First-principles data

Crystal, Symmetry, Functional, Result
rocksalt lutetium bismuthide, "Fm3̄m, No. 225", r²SCAN+rVV10, modulus of elasticity in shear 41.3 GPa; E-modulus 102 GPa; lateral contraction ratio ν 0.23; volumetric mass density 10.9 g/cc; inverse volume compressibility 63.4 GPa; universal anisotropy 0.94
BaGeTeO₆, "P6̄c2, No. 188", r2SCAN, bulk modulus 106 GPa
Zr3CTe, Cmcm, r2SCAN, main component V_zz of the EFG tensor at C -0.51 ×10²¹ V/m²; η_Q(C) 0.19; main component V_zz of the EFG tensor at Te -11.6 ×10²¹ V/m²; η_Q(Te) 0.13
Gd2Fe17C3, R-3m, r2SCAN, average volume per atom 12.6 Å3/atom
U₂PaNa₂Se₆, "C2/m, No. 12", r²SCAN+rVV10, calculated electronic band gap 0.26 eV
Zr4MnFe3, P4/mmm, r2SCAN, mean Bader effective charge Q_B of Zr 1.15 e; mean Bader effective charge Q_B of Mn -0.85 e; mean Bader effective charge Q_B of Fe -1.25 e
Au3GeBi2, Imm2, r2SCAN, ε′(633 nm) -18; imaginary part of the dielectric function at 633 nm 27
Sr₅Si₂Bi, "I4/mcm, No. 140", r2SCAN, d ln μ/d ln V of the magnetic moment μ -0.32; inverse volume compressibility 33.7 GPa